Calculated properties

RPBE//rev-vdW-DF2 run on the reaction NiCp(NO)* → Ni(Cp)* + NO* on Al-terminated Ni2Al3(10-11) (remark: this method puts whole depositions too far uphill) finished: reaction energy (each species adsorbed separately) = -2.24 eV
r2SCAN on HSE06 geometries run on α-Al₂O₃, (Ge_Al + Zn_Al) complex, charge -1, spin 1/2, about C3 symmetry, nucleus: O with 3 Al at 1.82 to 1.93 Å and 1 Ge at 2.07 Å, 2.07 Å from the atom with the most spin, mean of 3 alike (remark: this charge is never the stable one; in a test radical the isotropic part was over 25% off the all-electron value) finished: isotropic ¹⁷O hyperfine coupling a = -136 MHz, axial ¹⁷O hyperfine coupling b (A∥ = a + 2b) = -19.2 MHz
PBEsol run on bare W(110), band of the antisymmetric N-C stretch of CH3 bonded to N (mixed with the rock of CH3 bonded to N; the higher in wavenumber of 2 such; one mode per cell) at the reacting site after the step SiMe3(NMe2) → SiMe3* + NMe2*, 1.1 nm² cell (remark: such values missed their lab check in r2SCAN+rVV10; the product may have lower forms) finished: harmonic wavenumber = 1093 cm-1
B3LYP-D4/C-PCM run on second intermediate in the aqueous cleavage of the Ti-O bond of Ti(OH)3-OSi(OH)3 (a cluster model of a silicate of Ti) by HF with H3O⁺, 3 further explicit waters, etchant at 1 mol/L, its parts already together, a path on which the metal first binds the new group; at this point: with the bond whole and a new group other than water on the metal finished: Ti-O distance (bond to the leaving group) = 2.459 Å, angle between the new bond and the bond to the leaving group = 82 degrees